First-principles data

WC run on NbMo3Al2C2 (niobium molybdenum aluminum carbide) [P3m1], neutral aluminum on the molybdenum site (site 3 of 3), 32-atom host supercell finished: density of states N(E) averaged over approximately EF ± 0.4 eV = 0.540 states/eV per atom
LDA run on α′-FeCo finished: density of states N(E) averaged over approximately EF ± 0.4 eV = 1.027 states/eV per atom, DOS spin polarization near EF = -68.79 %, largest atomic spin magnetic moment = 2.762 Bohr magnetons [measured: ordered moment = 2.9 μB (for Fe)]
r²SCAN run on V3FePt12 intermetallic [P4/mmm], gold dopant on a platinum site (site 2 of 5), x_Au = 4.17% finished: density of states N(E) averaged over approximately EF ± 0.4 eV = 0.835 states/eV per atom, DOS spin polarization near EF = 32.48 %, total spin moment ms of the cell = 17.73 Bohr magnetons, largest atomic spin magnetic moment = 3.606 Bohr magnetons
r²SCAN run on Sr2Ag4Zn3In intermetallic [P-4m2], neutral zinc on the silver site (site 2 of 3), 30-atom host supercell finished: density of states N(E) averaged over approximately EF ± 0.4 eV = 0.456 states/eV per atom
HSE06 run on AgSn4 intermetallic [C2/m], neutral silver vacancy defect, 30-atom host supercell finished: density of states N(E) averaged over approximately EF ± 0.4 eV = 0.391 states/eV per atom
HSE06 run on BaAuIn2Ge [I4mm], neutral Au vacancy, 25-atom cell finished: density of states N(E) averaged over approximately EF ± 0.4 eV = 0.325 states/eV per atom
HSEsol run on B2 rhodium aluminide [Pm-3m] finished: density of states N(E) averaged over approximately EF ± 0.4 eV = 0.195 states/eV per atom
PBEsol run on α-tin, bromine at a substitutional site, 1 out of 32 finished: density of states N(E) averaged over approximately EF ± 0.4 eV = 0.184 states/eV per atom
r2SCAN+rVV10 run on TaRhCoZn intermetallic [I-4m2], neutral cobalt on the rhodium site, 32-atom host supercell finished: density of states N(E) averaged over approximately EF ± 0.4 eV = 0.384 states/eV per atom
LDA run on V3Cr intermetallic [P4/mmm], iron dopant on a chromium site, 1 out of 8 finished: density of states N(E) averaged over approximately EF ± 0.4 eV = 1.310 states/eV per atom
PBEsol run on NiMn3Ba4As4N2 [P1] (remark: doubtful) finished: density of states N(E) averaged over approximately EF ± 0.4 eV = 0.505 states/eV per atom, DOS spin polarization near EF = 2.25 %, largest atomic spin magnetic moment = 2.083 Bohr magnetons
PBEsol run on Sr2InReO6 (strontium indium rhenium oxide) [P2_1/c] finished: density of states N(E) averaged over approximately EF ± 0.4 eV = 0.360 states/eV per atom, DOS spin polarization near EF = 94.00 %, shear modulus (VRH average) = 61.89 GPa, E_VRH = 164.1 GPa, largest atomic spin magnetic moment = 1.035 Bohr magnetons, νH = 0.326
PBEsol run on TiRh7 intermetallic [Fm-3m] finished: density of states N(E) averaged over approximately EF ± 0.4 eV = 0.980 states/eV per atom
AM05 run on SrTiVO5 (strontium titanium vanadium oxide) [C2/c], rubidium dopant on a strontium site, 1 out of 4 (remark: doubtful: the cells may differ in a second way, such as a distortion that only some of them made, so their differences needn't come from the stated change) finished: density of states N(E) averaged over approximately EF ± 0.4 eV = 0.241 states/eV per atom, DOS spin polarization near EF = 62.40 %, largest atomic spin magnetic moment = 0.989 Bohr magnetons
r²SCAN run on Ni3Au2CuSn6 intermetallic [P-31m], neutral gold interstitial, 36-atom host supercell finished: density of states N(E) averaged over approximately EF ± 0.4 eV = 0.394 states/eV per atom
GAM run on spinel VMg2O4 finished: density of states N(E) averaged over approximately EF ± 0.4 eV = 0.369 states/eV per atom, DOS spin polarization near EF = 100 %, largest atomic spin magnetic moment = 1.057 Bohr magnetons
PBEsol run on C40 tantalum disilicide, antimony dopant on a tantalum site, x_Sb = 16.7% finished: density of states N(E) averaged over approximately EF ± 0.4 eV = 0.273 states/eV per atom
TM run on TaS2 [R-3m], Sn substituting for Ta, 1 in 8 finished: density of states N(E) averaged over approximately EF ± 0.4 eV = 0.468 states/eV per atom
r2SCAN+SOC run on fcc Ir [Fm-3m] finished: density of states N(E) averaged over approximately EF ± 0.4 eV = 0.902 states/eV per atom
AM05 run on L12 Ni3Pt [Pm-3m], rhodium dopant on a platinum site, 1 out of 8 finished: density of states N(E) averaged over approximately EF ± 0.4 eV = 1.551 states/eV per atom, DOS spin polarization near EF = -46.75 %, largest atomic spin magnetic moment = 0.767 Bohr magnetons
r²SCAN run on C11b PdTi2, rhodium dopant on a titanium site, 1 out of 18 finished: density of states N(E) averaged over approximately EF ± 0.4 eV = 0.801 states/eV per atom
HSE06 run on hexagonal close-packed aluminum, gold at a substitutional site, 1 out of 36 (remark: doubtful) finished: density of states N(E) averaged over approximately EF ± 0.4 eV = 0.323 states/eV per atom
HSE06 run on hexagonal nickel nitride, neutral nitrogen interstitial, 24-atom host supercell finished: density of states N(E) averaged over approximately EF ± 0.4 eV = 0.274 states/eV per atom
r²SCAN run on Pt5Cu intermetallic [Cmmm], neutral copper vacancy defect, 36-atom host supercell finished: density of states N(E) averaged over approximately EF ± 0.4 eV = 0.995 states/eV per atom
r²SCAN run on Hf10PtSb5 [C2], neutral H interstitial, 32-atom cell finished: density of states N(E) averaged over approximately EF ± 0.4 eV = 0.549 states/eV per atom
HSE06 run on A15 SnV3, scandium dopant on a tin site, 1 out of 8 finished: density of states N(E) averaged over approximately EF ± 0.4 eV = 0.808 states/eV per atom
HSE12 run on MgPd5Te (magnesium palladium telluride) [P4/mmm], neutral tellurium vacancy defect, 28-atom host supercell finished: density of states N(E) averaged over approximately EF ± 0.4 eV = 0.278 states/eV per atom
PBEsol run on Ag4Cu3Al [R3m], In substituting for Ag (site 1 of 4), 1 in 16 finished: density of states N(E) averaged over approximately EF ± 0.4 eV = 0.287 states/eV per atom
vdW-DF3-opt2 run on La2Ir4ZnGe3 (lanthanum iridium zinc germanide) [P-4m2] finished: density of states N(E) averaged over approximately EF ± 0.4 eV = 0.543 states/eV per atom
HSE06 run on WMo3 intermetallic [P2/m], neutral tungsten vacancy defect, 32-atom host supercell finished: density of states N(E) averaged over approximately EF ± 0.4 eV = 0.442 states/eV per atom
HSE06 run on Au8Al intermetallic [I4/mmm] finished: density of states N(E) averaged over approximately EF ± 0.4 eV = 0.266 states/eV per atom
rVV10 run on Ta2NbWS8 (tantalum niobium tungsten sulfide) [Pmm2] finished: density of states N(E) averaged over approximately EF ± 0.4 eV = 0.570 states/eV per atom